Simulation summary

compound & system & method & bond length from Cr to the sulfuryl O of the ligand [Å] & r(Cr–O$_{water}$) [Å] \\
\hline
[Cr(SO$_{4}$)$_{2}$(H$_{2}$O)$_{4}$]- in aqueous media & octahedral, quartet, ligand bound by 2 sulfuryl O; ligand, in any protonation state: sulfate & B3LYP-D4/C-PCM with no outer waters & 1.956 & 2.019 \\